Simulation summary

ordered InGa0.5Al0.5S3 in P-6m2; PBEsol; conduction-band effective mass 0.09 m₀
ordered Si0.5Ge0.125Sn0.375 in Cm, -4.5% biaxial strain in the (001) plane; PBEsol; mean density of states in a window of roughly ±0.2 eV centred on EF 0.214 states/eV per atom; strain energy per atom 34.36 meV atom⁻¹; mean in-plane stress σ∥ (positive = tensile) -4.929 GPa
PbSnSSe in R3m, -0.8% biaxial strain in the (0001) plane; PBEsol; strain perpendicular to the (0001) plane 0.863 %
rutile TiO2 in P42/mnm; GW (G0W0 from PBE); calculated VBM–CBM gap 3.10 eV; vs experiment: band gap = 3.1 eV (rutile)
YPt2CdP in P4/nmm; PET-MAD-S 1.6 (machine-learned potential) (remark: doubtful: it relaxed to a cell whose proportions differ from the given one's by over 8%); minimum optical phonon frequency ω_min at the Γ point (imaginary modes negative) -40.79 cm⁻¹
CoCuAl in P3m1; WC; mean density of states in a window of roughly ±0.2 eV centred on EF 0.877 states/eV per atom; mean Fermi velocity ⟨vF⟩ 2.523 10⁵ m/s; degree of spin polarisation around EF -49.93 %; maximum atom-resolved spin moment 1.107 Bohr magnetons
Na2Zn2CSe in P4mm, +3% uniaxial strain along [110], other dimensions held; HSE06@PBE; calculated direct band gap 1.203 eV
W2IrAg in Pmm2; PBE; E_f 0.24 eV atom⁻¹
NaGdO2 in I41/amd, +2% biaxial strain in the (001) plane; LDA+U; net spin moment 1.75 Bohr magnetons per atom
sodium plumbite in C2/c, on the lattice of Ag2PbO2; vdW-DF2; direction-averaged hole mass mh (harmonic mean) 2.628 m₀
α-lithium aluminate in R-3m, -0.75% biaxial strain in the (0001) plane; PBEsol; strain perpendicular to the (0001) plane 0.185 %
beta-gallium(II) sulfide in P63/mmc, -1.5% biaxial strain in the (0001) plane; LDA (VWN); calculated direct band gap 1.767 eV; vs experiment: unstrained GaS (P63/mmc): smallest direct gap = 2.83 eV (single crystal, 298 K, peak position, possibly excitonic, reflection peak)